We ran PET-MAD on osmium boride (Os2B3) in No. 194 (temperature: 1600) and found that its CTE anisotropy Δα (max − min over a, b and c) between 300 K and 1600 K, from MD using a universal MLIP is 4.4 ppm/°C.